Calculated properties

When K3AsO4 in I-43m is calculated with HSE06, the calculated least direct gap is 5.53 eV, the density is 2.95 g/cm³ and the energy above competing phases is 78 meV/atom. Measurements on K3AsO4 (phase not stated) find a density of 2.8 g/cm³ (298 K).